DFT results

According to ωB97M-V/C-PCM//B3LYP-D4, aqueous etching of the Hf–O linkage of the cluster Hf(OH)<sub>3</sub>-OZr(OH)<sub>3</sub>, a model of doped or mixed HfO<sub>2</sub>, by H<sub>3</sub>PO<sub>4</sub> (3 additional explicit waters, etchant concentration 1 mol/L, via initial coordination of the entering group to the metal) (remark: this method missed its lab check; the change with temperature is unreliable; the metal has fewer neighbors than in many solids, so may react far more easily than its film; the metal may hold too few waters; ωB97M-V's barriers on metals are below measured ones; forms with a further bridge, which can be much lower, were left out) has a log10 of the Eyring rate constant per bond (s⁻¹) at 80 °C and 1 M etchant of 1.6 and a log10 of the Eyring rate constant per bond (s⁻¹) at 160 °C and 1 M etchant of 3.6.

According to LC-ωPBE-D3(BJ)/SMD//B3LYP-D4, hydrolysis of the Si–Ge bond in the SiGe cluster model SiF<sub>3</sub>-Ge(SiH<sub>3</sub>)<sub>3</sub> by H2O in aqueous solution (neat H₂O, associative path, 3 added explicit H₂O) (remark: this method missed its lab check; the change with temperature is unreliable; ωB97M-V's barriers for Ge and SiGe are far above those from measured etch rates) has a log10 of the per-bond transition state theory rate in s⁻¹ at 80 °C in pure H2O of 0.9 and a log10 of the per-bond transition state theory rate in s⁻¹ at 160 °C in pure H2O of 1.6.

According to ωB97M-V/C-PCM//B3LYP-D4, Zr–O bond cleavage in Zr(OH)F<sub>2</sub>-OZr(OH)<sub>3</sub> (a cluster model of ZrO<sub>2</sub>) by OH⁻ in aqueous solution (microsolvated by 3 additional H2O, c(etchant) = 1 mol/L, bond hydrolysis) (remark: this method missed its lab check; the change with temperature is unreliable; the metal has fewer neighbors than in many solids, so may react far more easily than its film; the metal may hold too few waters; ωB97M-V's barriers on metals are below measured ones; forms with a further bridge, which can be much lower, were left out) has a log10 of the Eyring rate constant per bond (s⁻¹) at 80 °C and 1 M etchant of 1.8.

According to LC-ωPBE-D3(BJ)/SMD//B3LYP-D4, Si–O bond cleavage in SiF<sub>3</sub>-OSiH<sub>3</sub> (a cluster model of SiO<sub>2</sub>) by HF<sub>2</sub>⁻ in aqueous solution (plus 4 explicit H2O, etchant conc. 1 M, proceeding associatively) (remark: this method missed its lab check; the change with temperature is unreliable) has a log10 of the Eyring rate constant per bond (s⁻¹) at 80 °C and 1 M etchant of 6.8.

At the LC-ωPBE-D3(BJ)/SMD//B3LYP-D4 level, Zn-O bond cleavage in Zn(OH)(H<sub>2</sub>O)<sub>2</sub>-OIn(OH)<sub>2</sub>(H<sub>2</sub>O) (a cluster model for In, Ga, Zn or Sn oxides such as IGZO or ITO) by aqueous H<sub>3</sub>PO<sub>4</sub> (3 additional explicit waters, etchant concentration 1 mol/L, via initial coordination of the entering group to the metal) (remark: this method missed its lab check; the change with temperature is unreliable; a lower path may exist; the metal has fewer neighbors than in many solids, so may react far more easily than its film; the metal may hold too few waters; ωB97M-V's barriers on metals are below measured ones; forms with a further bridge, which can be much lower, were left out) shows a log10 of the Eyring rate constant per bond (s⁻¹) at 80 °C and 1 M etchant of 8.0 and a log10 of the Eyring rate constant per bond (s⁻¹) at 160 °C and 1 M etchant of 9.0.

At the PBE0-D3(BJ)/SMD//B3LYP-D4 level, H<sub>3</sub>PO<sub>4</sub>-mediated Ge–O cleavage of Ge(OH)F<sub>2</sub>-OSiH<sub>3</sub> in water (cluster model for the oxide of SiGe) (plus 3 explicit H2O, etchant conc. 1 M, proceeding associatively) (remark: this method missed its lab check; the change with temperature is unreliable) shows a log10 of the Eyring rate constant per bond (s⁻¹) at 80 °C and 1 M etchant of 7.9 and a log10 of the Eyring rate constant per bond (s⁻¹) at 160 °C and 1 M etchant of 7.2.

According to PBE0-D3(BJ)/SMD//B3LYP-D4, the reaction in which HF<sub>2</sub>⁻, accompanied by NH<sub>4</sub>⁺, splits the Si–N bond of the silicon nitride model fragment Si(NH<sub>2</sub>)<sub>2</sub>(OH)-NH<sub>2</sub> in an aqueous medium (reactants plus 3 explicit H2O, preformed etchant complex conc. 1 M, associative mechanism) (remark: this method missed its lab check; the change with temperature is unreliable; ωB97M-V's Si-N barriers are far below those from measured etch rates) has a common logarithm of the transition-state theory (TST) rate per bond per second with 1 molar pre-associated etchant at 80 °C of 8.8.

According to r²SCAN-D4/SMD//B3LYP-D4, hydrolysis of the Sn–O bond in the SnO<sub>2</sub> cluster model Sn(OH)<sub>3</sub>-OSn(OH)<sub>3</sub> by H2O in aqueous solution (hydrolytic cleavage in neat water with 4 additional explicit waters) (remark: this method missed its lab check; the metal has fewer neighbors than in many solids, so may react far more easily than its film; the metal may hold too few waters; ωB97M-V's barriers on metals are below measured ones; forms with a further bridge, which can be much lower, were left out) has a log10 of the per-bond transition state theory rate in s⁻¹ at 25 °C in pure H2O of 6.0.